First-principles data

Compound & Symmetry & System & Method & Remark & Surface energy per unit area [J m⁻²] & expt. \\
\hline
half-Heusler NiMnSb & F-43m & (110) surface, 4.2 Å film & SevenNet-l3i5 (machine-learned potential) & - & 1.37 & - \\
hafnium zirconium nitride (HfZr$_2$N$_3$) & C2/m, no. 12 & (010) slab, 14.4 Å slab & r²SCAN & doubtful: it includes the strain energy of another functional's geometry & 2.91 & - \\
Pb2SSe & P4/nmm & (100) surface, 4.3 Å film & TPSS & doubtful: it includes the strain energy of another functional's geometry & 0.18 & - \\
cesium potassium bromide (CsKBr$_2$) & R-3m, no. 166 & (11-20) slab, 7.4 Å slab & PET-MAD-S 1.6+D3(BJ) (machine-learned potential) & - & 0.29 & - \\
trigonal tellurium(0001) & - & 21.8 Å slab & PBEsol+SOC & doubtful: it includes the strain energy of another functional's geometry & 0.43 & - \\
scandium indium oxide (ScInO$_3$) & C2/m, no. 12 & (100) slab, 11.5 Å slab & GGA-PBE & - & 0.99 & - \\
ferroelectric lithium tantalate(11-20) & R3c, no. 161 & 10.3 Å slab & GGA-PBE & doubtful: it includes the strain energy of another functional's geometry & 1.12 & - \\
fluorite europium(II) fluoride(111) & - & 6.6 Å slab & GGA-PBEsol & - & 0.36 & - \\
intermetallic NbPt$_2$(010) & Immm, no. 71 & 9.9 Å slab & GGA-PBEsol & doubtful: it includes the strain energy of another functional's geometry & 3.24 & - \\
barium magnesium antimonide (BaMg$_2$Sb$_2$) & P-3m1, no. 164 & (10-11) slab, 14.9 Å slab & DFT-LDA & doubtful: it includes the strain energy of another functional's geometry & 0.83 & - \\
tungsten digermanide (WGe$_2$) & I4/mmm, no. 139 & (001) slab, 16.6 Å slab & GGA-PBE & - & 1.51 & - \\
HfZrO4 & Pc & (010) surface, 5.0 Å film & DFT-LDA & doubtful: it includes the strain energy of another functional's geometry & 2.01 & - \\
barium lead sulfide (BaPbS$_2$) & R-3m, no. 166 & (11-20) slab, 8.7 Å slab & SevenNet-0 (machine-learned potential) & - & 0.36 & - \\
rock-salt niobium carbide(001) & Fm-3m, no. 225 & 13.4 Å slab & SevenNet-l3i5 (machine-learned potential) & - & 1.57 & NbC (Fm-3m): mean surface energy = 2.35 J/m² \\
CuCrS2 & R3m & (11-20) surface, 3.5 Å film & SCAN & doubtful: it includes the strain energy of another functional's geometry & 0.66 & - \\
C$_2$SiTi(10-10) & P6$_3$mc, no. 186 & 8.3 Å slab & GGA-PBE & - & 1.75 & - \\
half-Heusler PdSbSc(110) & - & 6.7 Å slab & GGA-PBEsol & - & 1.41 & - \\
marcasite FeTe2 & Pnnm & (001) surface, 9.7 Å film & PET-MAD-S 1.6 (machine-learned potential) & - & 1.06 & - \\
intermetallic VFe$_2$Co(110) & P4/mmm, no. 123 & 6.1 Å slab & MACE-MPA-0 (machine-learned potential) & - & 2.48 & - \\
hafnium titanium carbide (HfTiC$_2$) & Pmmn, no. 59 & (010) slab, 4.5 Å slab & GGA-PBEsol & doubtful: it includes the strain energy of another functional's geometry & 2.10 & - \\
cesium nickel selenide (Cs$_2$Ni$_3$Se$_4$) & Fmmm, no. 69 & (110) slab, 5.4 Å slab & PET-OMat-S (machine-learned potential) & - & 0.51 & - \\
Heusler Co2FeGe & Fm-3m & (110) surface, 8.0 Å film & DFT-LDA & doubtful: it includes the strain energy of another functional's geometry & 2.19 & - \\
intermetallic PtCuAl$_3$(11-20) & P3m1, no. 156 & 6.4 Å slab & GGA-PBE & - & 1.19 & - \\
scandium indium nitride (ScInN$_2$) & R-3m, no. 166 & (10-10) slab, 3.8 Å slab & PET-OMAD-S (machine-learned potential) & - & 1.72 & - \\